Simulation summary

| Crystal | System | Theory | Remark | Result |
|---|---|---|---|---|
| additional Cl atom in a-Ta50N32O18 | in one cell, at the most stable site, with nearby atoms Ta 2.45, Ta 2.47, Ta 2.60, O 2.68, O 2.70, O 2.79, O 2.80 Å away | DFT (r2SCAN) | a most stable site has a host atom moved to another place, and a lower one may have been missed; a learned potential made the glass | Cl vib. freq. (lowest of 3, fixed host) 227 cm-1; ν2 of Cl (fixed host, ν1 ≤ ν2 ≤ ν3) 304 cm-1; highest of the three Cl vibrational frequencies with host atoms fixed 318 cm-1 |
| chlorine interstitial in the subsurface region of W(100) | 1.2 Cl/nm², most stable site at a depth of 2.15–4.3 Å | rev-vdW-DF2 | - | frozen-host frequency of the lowest-lying of the three vibrational modes of the chlorine atom 164 cm-1; ν_mid(Cl) (middle of 3 modes, fixed host) 498 cm-1; highest of the three vibrational frequencies of Cl (host atoms fixed) 516 cm-1 |